DFT results

| Crystal | Symmetry | System | Functional | Computed band gap [eV] |
|---|---|---|---|---|
| K2PtCl6-type Rb2WCl6 | - | - | DFT-HSE06 | 0.0 |
| Mg2Pt6C | Fm-3m | keeping the Mg2Rh6C lattice | SCAN | 0.0 |
| IrRuGe4 | P4/mmm | - | DFT-HSE06 | 0.0 |
| ordered Al0.8Ga0.2 | I4/m | keeping the Al4Si lattice | DFT-r2SCAN | 0.0 |